crystal	system	method	remark	result
Br adlayer on the Si-terminated TaSi2(10-12) surface	1.53 nm² cell	RPBE//rev-vdW-DF2	not checked against measurements	integral formation energy per adsorbate at 0.7 nm⁻², referred to gaseous Br2 -1.51 eV; integral formation energy per adsorbate at 2.6 nm⁻², referred to gaseous Br2 -1.49 eV; integral formation energy per adsorbate at 3.9 nm⁻², referred to gaseous Br2 -1.44 eV; integral formation energy per adsorbate at 5.2 nm⁻², referred to gaseous Br2 -1.47 eV; integral formation energy per adsorbate at 6.5 nm⁻², referred to gaseous Br2 -1.37 eV
adlayer of EtCp on Co/Si-terminated CoSi2(110)	1.62 nm² cell	rev-vdW-DF2	not checked against measurements	average formation energy per adsorbed species at 0.6 per square nanometre, relative to CH4 and H2 in the gas phase 6.10 eV; average formation energy per adsorbed species at 1.2 per square nanometre, relative to CH4 and H2 in the gas phase 6.10 eV; average formation energy per adsorbed species at 1.9 per square nanometre, relative to CH4 and H2 in the gas phase 6.23 eV; average formation energy per adsorbed species at 2.5 per square nanometre, relative to CH4 and H2 in the gas phase 6.28 eV; average formation energy per adsorbed species at 3.1 per square nanometre, relative to CH4 and H2 in the gas phase 6.38 eV; average formation energy per adsorbed species at 4.9 per square nanometre, relative to CH4 and H2 in the gas phase 6.88 eV
adlayer of Cp on Si-terminated MnP-type RhSi(011) (axes b < a < c)	1.58 nm² cell	r2SCAN+rVV10//rev-vdW-DF2	not checked against measurements; a forced packing, past saturation	average formation energy per adsorbed species at 5.7 per square nanometre, relative to CH4 and H2 in the gas phase 6.69 eV
atomic P adlayer on the Mo/Si-terminated (110) surface of tetragonal MoSi2	1.25 nm² cell	optB88-vdW//rev-vdW-DF2	not checked against measurements	average formation energy per adsorbed species at 14.4 per square nanometre, relative to PH3 and H2 in the gas phase -0.51 eV; average formation energy per adsorbed species at 15.2 per square nanometre, relative to PH3 and H2 in the gas phase -0.45 eV
Br adlayer on the Si-terminated Mo5Si3(110) surface	1.01 nm² cell	optB88-vdW//rev-vdW-DF2	not checked against measurements	integral formation energy per adsorbate at 1.0 nm⁻², referred to gaseous Br2 -2.25 eV; integral formation energy per adsorbate at 2.0 nm⁻², referred to gaseous Br2 -2.23 eV; integral formation energy per adsorbate at 3.0 nm⁻², referred to gaseous Br2 -2.20 eV; integral formation energy per adsorbate at 5.0 nm⁻², referred to gaseous Br2 -1.98 eV; integral formation energy per adsorbate at 6.0 nm⁻², referred to gaseous Br2 -1.91 eV; integral formation energy per adsorbate at 7.0 nm⁻², referred to gaseous Br2 -1.82 eV
rhodium (211) surface with adsorbed Al(CH3)	1.07 nm² cell	optB88-vdW//rev-vdW-DF2	not checked against measurements	E_form per adsorbate (mean, 10.3 nm⁻², reference states Al(s), CH4(g), H2(g)) -1.38 eV; E_form per adsorbate (mean, 11.2 nm⁻², reference states Al(s), CH4(g), H2(g)) -1.19 eV
an adlayer of atomic F on N-terminated ε-TaN(10-11)	1.12 nm² cell	optB88-vdW//rev-vdW-DF2	not checked against measurements; the surface itself rearranges; may be far too high, as forms that rebuild the surface were set aside	integral formation energy per adsorbate at 17.9 nm⁻², referred to gaseous F2 -3.93 eV
Ru adlayer on the Al-terminated RuAl(100) surface	1.07 nm² cell	optB88-vdW//rev-vdW-DF2	not checked against measurements	E_f per adsorbate at 0.9 nm⁻² (average, referenced to bulk Ru) 1.37 eV
an adlayer of OH on Ir(111)	1.03 nm² cell	rev-vdW-DF2	a forced packing, past saturation	average formation energy per adsorbed species at 16.5 per square nanometre, relative to H2O and H2 in the gas phase 0.17 eV
atomic F adlayer on Mo(111)	1.2 nm² cell	r2SCAN+rVV10//rev-vdW-DF2	may be too high, as it was run without spin	integral formation energy per adsorbate at 0.8 nm⁻², referred to gaseous F2 -4.37 eV; integral formation energy per adsorbate at 2.5 nm⁻², referred to gaseous F2 -4.52 eV; integral formation energy per adsorbate at 5.8 nm⁻², referred to gaseous F2 -4.56 eV; integral formation energy per adsorbate at 8.3 nm⁻², referred to gaseous F2 -4.44 eV; integral formation energy per adsorbate at 11.6 nm⁻², referred to gaseous F2 -4.19 eV; integral formation energy per adsorbate at 14.1 nm⁻², referred to gaseous F2 -4.00 eV
layer of adsorbed CH on aluminum-terminated Al3Ti (110)	1.4 nm² cell	rev-vdW-DF2	not checked against measurements; the surface itself rearranges; at best metastable in rev-vdW-DF2; may be far too high, as forms that rebuild the surface were set aside	average formation energy per adsorbed species at 9.3 per square nanometre, relative to CH4 and H2 in the gas phase 1.54 eV
copper (111) surface with adsorbed CH	0.9 nm² cell	rev-vdW-DF2	the surface itself rearranges	average formation energy per adsorbed species at 6.7 per square nanometre, relative to CH4 and H2 in the gas phase 2.42 eV; average formation energy per adsorbed species at 10.0 per square nanometre, relative to CH4 and H2 in the gas phase 2.59 eV
N(CH3)2 on CoAl(110) with mixed Al/Co termination	0.91 nm² cell	r2SCAN+rVV10//rev-vdW-DF2	not checked against measurements; the surface itself rearranges; at best metastable in rev-vdW-DF2; a forced packing, past saturation; the slab's lower magnetic state isn't used	adsorbate formation energy, averaged over all adsorbates at 8.8/nm², with respect to CH4(g), NH3(g) and H2(g) 3.96 eV
an adlayer of NH on Al-terminated NiAl(100)	1.0 nm² cell	RPBE//rev-vdW-DF2	not checked against measurements; the surface itself rearranges	average formation energy per adsorbed species at 6.0 per square nanometre, relative to NH3 and H2 in the gas phase -0.87 eV; average formation energy per adsorbed species at 8.0 per square nanometre, relative to NH3 and H2 in the gas phase -0.77 eV; average formation energy per adsorbed species at 12.1 per square nanometre, relative to NH3 and H2 in the gas phase -0.63 eV
adsorption layer of CH3O on the (210) facet of TiSi (silicon termination, cell edges b < c < a)	0.97 nm² cell	optB88-vdW//rev-vdW-DF2	not checked against measurements	adsorbate formation energy, averaged over all adsorbates at 1.0/nm², with respect to CH4(g), H2O(g) and H2(g) -0.26 eV; adsorbate formation energy, averaged over all adsorbates at 2.1/nm², with respect to CH4(g), H2O(g) and H2(g) -0.28 eV; adsorbate formation energy, averaged over all adsorbates at 3.1/nm², with respect to CH4(g), H2O(g) and H2(g) -0.25 eV; adsorbate formation energy, averaged over all adsorbates at 4.1/nm², with respect to CH4(g), H2O(g) and H2(g) -0.25 eV; adsorbate formation energy, averaged over all adsorbates at 6.2/nm², with respect to CH4(g), H2O(g) and H2(g) -0.14 eV; adsorbate formation energy, averaged over all adsorbates at 8.2/nm², with respect to CH4(g), H2O(g) and H2(g) 0.00 eV
NH2-covered Ni-terminated δ-Ni2Si(100), indexed with b < a < c	1.05 nm² cell	optB88-vdW//rev-vdW-DF2	not checked against measurements	average formation energy per adsorbed species at 1.0 per square nanometre, relative to NH3 and H2 in the gas phase -0.80 eV; average formation energy per adsorbed species at 3.8 per square nanometre, relative to NH3 and H2 in the gas phase -0.65 eV; average formation energy per adsorbed species at 5.7 per square nanometre, relative to NH3 and H2 in the gas phase -0.54 eV; average formation energy per adsorbed species at 7.6 per square nanometre, relative to NH3 and H2 in the gas phase -0.39 eV; average formation energy per adsorbed species at 9.6 per square nanometre, relative to NH3 and H2 in the gas phase -0.27 eV
adlayer of NiCp on Ni/Si-terminated NiSi(111)	1.16 nm² cell	optB88-vdW//rev-vdW-DF2	not checked against measurements; a forced packing, past saturation	E_form per adsorbate (mean, 5.2 nm⁻², reference states Ni(s), CH4(g), H2(g)) 5.42 eV
an adlayer of atomic O on Al/Rh-terminated RhAl(110)	1.01 nm² cell	optB88-vdW//rev-vdW-DF2	not checked against measurements	integral formation energy per adsorbate at 1.0 nm⁻², referred to gaseous O2 -3.11 eV; integral formation energy per adsorbate at 4.0 nm⁻², referred to gaseous O2 -3.32 eV; integral formation energy per adsorbate at 5.9 nm⁻², referred to gaseous O2 -3.23 eV; integral formation energy per adsorbate at 7.9 nm⁻², referred to gaseous O2 -3.19 eV
adlayer of Cp on Al-terminated γ-TiAl(110)	1.83 nm² cell	RPBE//rev-vdW-DF2	not checked against measurements	average formation energy per adsorbed species at 0.5 per square nanometre, relative to CH4 and H2 in the gas phase 6.52 eV; average formation energy per adsorbed species at 1.1 per square nanometre, relative to CH4 and H2 in the gas phase 6.54 eV; average formation energy per adsorbed species at 1.6 per square nanometre, relative to CH4 and H2 in the gas phase 6.54 eV; average formation energy per adsorbed species at 2.2 per square nanometre, relative to CH4 and H2 in the gas phase 6.56 eV; average formation energy per adsorbed species at 2.7 per square nanometre, relative to CH4 and H2 in the gas phase 6.79 eV; average formation energy per adsorbed species at 3.3 per square nanometre, relative to CH4 and H2 in the gas phase 6.95 eV
CH3C on IrAl(110) with mixed Al/Ir termination	1.02 nm² cell	RPBE//rev-vdW-DF2	not checked against measurements; at best metastable in rev-vdW-DF2; a forced packing, past saturation	average formation energy per adsorbed species at 11.7 per square nanometre, relative to CH4 and H2 in the gas phase 4.14 eV
N/CoSi(100) adlayer system with atomic N on the mixed Co/Si termination	1.17 nm² cell	rev-vdW-DF2	not checked against measurements; the surface itself rearranges; lies above a mixture of thinner and denser layers in rev-vdW-DF2	integral formation energy per adsorbate at 6.8 nm⁻², referred to gaseous N2 0.20 eV; integral formation energy per adsorbate at 8.5 nm⁻², referred to gaseous N2 0.13 eV
platinum (111) surface with adsorbed CHC	1.29 nm² cell	optB88-vdW//rev-vdW-DF2	the surface itself rearranges	average formation energy per adsorbed species at 3.1 per square nanometre, relative to CH4 and H2 in the gas phase 3.06 eV; average formation energy per adsorbed species at 4.7 per square nanometre, relative to CH4 and H2 in the gas phase 3.11 eV; average formation energy per adsorbed species at 5.4 per square nanometre, relative to CH4 and H2 in the gas phase 3.16 eV; average formation energy per adsorbed species at 6.2 per square nanometre, relative to CH4 and H2 in the gas phase 3.35 eV
an adlayer of NH2 on Si-terminated HfSi(210) (axes b < c < a)	1.07 nm² cell	rev-vdW-DF2	not checked against measurements; the surface itself rearranges; at best metastable in rev-vdW-DF2	average formation energy per adsorbed species at 13.1 per square nanometre, relative to NH3 and H2 in the gas phase -0.28 eV
an adlayer of CHC on Si-terminated C49-TiSi2(021) (axes a < c < b)	1.36 nm² cell	r2SCAN+rVV10//rev-vdW-DF2	not checked against measurements; the surface itself rearranges	average formation energy per adsorbed species at 15.5 per square nanometre, relative to CH4 and H2 in the gas phase 4.01 eV